Simulation summary

G-phase Al16Ni7Ti6, substitutional Zn on the Al site (12-fold site), 1 out of 16 by r²SCAN → unit-cell edge length a 11.73 angstrom, average distance from the impurity site to the 12 nearest atoms 2.660 angstrom, relative change in volume per atom -0.192 %
CrSb3S8 [R-3m, No. 166], two-dimensional structure, 2 ML by PBEsol+DMFT → largest long-lived d-shell local moment in the paramagnetic state 2.223 μ_B, max. d-shell μ_inst 2.752 μ_B
Nb5Ir7 [Pmm2], Ta substituting for Nb (site 2 of 3), 20% Ta by r²SCAN → unit-cell edge length a 2.828 angstrom, cell length b 13.70 angstrom, c lattice constant 4.825 angstrom, average distance from the impurity site to the 12 nearest atoms 2.820 angstrom, relative change in volume per atom 0.032 %
Al4CoTi [Amm2, No. 38], neutral Al on the Co site, 36-atom supercell, referenced to the pure elements by GGA-PBEsol → ΔE_f 0.79 eV
HgCd3S2Se2 [Cm] by GGA-PBEsol → volume per atom 26.5 Å³/atom
AlIn7Sb8 [P1, No. 1], substitutional Pb on the In site (site 7 of 7), 1 out of 14 by optB86b-vdW (remark: doubtful: it includes the strain energy of another functional's geometry) → substitution energy 0.65 eV
Sr2NiSi3 [Pmm2] by GGA-PBEsol → DOS within ~0.4 eV of E_F 0.429 states/eV per atom
AuNb4SiC2 [P-6m2, No. 187], (11-20) surface plane, 6.3 Å thick film by HSEsol (remark: doubtful: it includes the strain energy of another functional's geometry) → γ_surf 2.66 J/m2
SrMgCu2Si2 [P-3m1], Ag substituting for Mg, 1 in 4 by HSE → DOS within ~0.4 eV of E_F 0.342 states/eV per atom
AuBa [Pnma, No. 62], (1 0 0) surface plane, 8.3 Å thick film by r²SCAN → E_vac − E_F 2.02 eV
L12-ordered Pt3Co, substitutional Ni on the Co site, 1 out of 8 by GGA-PBEsol → unit-cell edge length a 3.829 angstrom, average distance from the impurity site to the 12 nearest atoms 2.712 angstrom, relative change in volume per atom -0.114 %
Sc2PBi [R-3m, No. 166], neutral vacant P site, supercell size: 28 atoms by GGA-PBEsol → DOS within ~0.4 eV of E_F 0.588 states/eV per atom
Al3PdCa2 [R-3m, No. 166], substitutional Ge on the Al site, 1 out of 12 by BEEF-vdW → DOS within ~0.4 eV of E_F 0.479 states/eV per atom
La2Se2HF [P-6m2, No. 187], neutral vacant La site (next to 3 F), supercell size: 24 atoms by r²SCAN → mean radial shift ⟨Δr⟩ of the defect's first neighbours (negative if inward) 0.198 angstrom, largest displacement of a host atom 0.198 angstrom
distrontium copper trioxide [Immm, No. 71] by LDA → DOS within ~0.4 eV of E_F 0.138 states/eV per atom
HfV8W3 [P3m1], neutral W vacancy (next to 3 Hf, 12 V and 1 W), 36-atom cell by r2SCAN+rVV10 → DOS within ~0.4 eV of E_F 0.904 states/eV per atom
InPt2Pr2 [P4/mbm, No. 127], (1 0 0) surface plane, 3.9 Å thick film by PBEsol+SOC → γ_surf 1.29 J/m2
Pt3Rh [R-3m, No. 166], (11-20) surface plane, 6.9 Å thick film by r2SCAN+SOC → DOS within ~0.2 eV of E_F 1.637 states/eV per atom
In2Sc2S [R-3m, No. 166], (11-20) surface plane, 3.5 Å thick film by r²SCAN → DOS within ~0.2 eV of E_F 1.134 states/eV per atom
AlZn2Y4Mg [R-3m, No. 166], (10-10) surface plane, 4.4 Å thick film by GGA-PBEsol → E_vac − E_F 3.32 eV
PtAg5 [P-6m2] by HSE12s (remark: doubtful) → DOS within ~0.4 eV of E_F 0.286 states/eV per atom
Au5Pd5Mg2 [C2/m, No. 12] by MS-PBEl → DOS within ~0.4 eV of E_F 0.419 states/eV per atom
BiCo2O6 [P-31m, No. 162], (11-20) surface plane, 4.9 Å thick film by LDA → magnetic moment 0.34 μB per atom
Mg2B [C2/m, No. 12] by optB86b-vdW (remark: doubtful: it includes the strain energy of another functional's geometry) → ΔE_f -0.07 eV per atom
SnMgCs2Te4 [I-42m, No. 121] by GGA-PBEsol → average electron effective mass 0.41 m_e
Sn4MnTe5 [I4, No. 79], (1 1 0) surface plane, 20.7 Å thick film by HSE (remark: not the ground state) → ionization potential 4.43 eV
B2 nickel monoaluminide, substitutional In on the Ni site, 1 out of 16 by optB86b-vdW → DOS within ~0.4 eV of E_F 0.380 states/eV per atom
Ca4O3F2 [C2/m, No. 12], substitutional N on the O site (6-fold site), 1 out of 9 by HSE → substitution energy 5.60 eV
Mn2Fe4Pt3Ni3 [P4mm], Cu substituting for Ni (site 3 of 3), 16.7% Cu by GGA-PBEsol → unit-cell edge length a 2.658 angstrom, c lattice constant 21.20 angstrom, average distance from the impurity site to the 12 nearest atoms 2.563 angstrom, relative change in volume per atom 0.434 %
AuCr2Se4 [Fd-3m, No. 227] by GGA-PBEsol → C44 23.64 GPa, highest spin magnetic moment among all atomic sites 2.752 μ_B, polycrystalline Poisson's ratio ν (Hill average) 0.389
Nb3Te4 [P63/m], Cl substituting for Te (6-fold site), 1 in 16 by r2SCAN+D3(BJ) (remark: doubtful) → substitution energy -0.36 eV
zirconium(IV) sulfide [P2_1/m, No. 11], (1 0 0) surface plane, 4.8 Å thick film by MACE-MPA-0 (machine-learned potential) → γ_surf 0.08 J/m2